Computed values

At the DFT-LDA level, In3GaAs4 [P-43m] (on the lattice of In3GaSb4) shows an avg. NN distance r$_{NN}$ of 2.708 angstrom and an average distance from the As site to its 4 nearest neighbors of 2.756 angstrom.
At the GGA-PBEsol level, Cu3Au-type MnNi$_3$ (remark: without LO-TO splitting) shows a highest optical phonon frequency at Γ of 299 cm-1.
According to GGA-PBE, wurtzite AlAs [P6$_3$mc, #186] (at the lattice parameters of GaAs) (remark: doubtful) has a ν (Hill average) of 0.253. In the lab, unstrained AlAs (zincblende, F-43m) shows a Poisson's ratio of 0.26.
At the HSE06@PBE level, ordered In$_{0.125}$Al$_{0.875}$N [P4/mmm, #123] shows a calculated minimum direct band gap of 5.001 eV.
According to GGA-PBEsol, GaScO$_3$ [C2/m, #12] has an E$_f$ of -2.8 eV per atom.
At the revPBE level, FeBiO$_3$ [C2/m, #12] (remark: not the ground state) shows a net spin moment of 0.7 μ_B/atom. Experiment gives FeBiO3 (perovskite) a saturation moment per atom of 0.01 μB (in a saturating field, 5 K, weak ferromagnetism of canted antiferromagnet, epitaxial film, SQUID magnetometry).
According to PBE+U, MnBa$_3$O$_5$ [I4/mcm, #140] has an average volume per atom of 18 Å^3/atom.
At the GGA-PBEsol level, InAl3NAs3 [Cm] (+2% biaxial strain in the (001) plane) shows an average volume per atom of 20 Å^3/atom.
According to PBE+D3(BJ), CdSnO2 [P4mm] has a calculated band gap E$_g$ of 0.5 eV.
According to DFT-LDA, Ir2Si [P63/mmc] (at 10 GPa) has a density of states within about 0.2 eV of the Fermi energy of 0.454 states/eV per atom.
According to EAM (force field), AlMoTi$_2$ [Fm$\bar{3}$m, #225] has an average volume per atom of 18 Å^3/atom.
According to CHGNet 0.3.0 (machine-learned potential), CrTiO$_4$ [Pmn2$_1$, #31] has an average volume per atom of 11 Å^3/atom.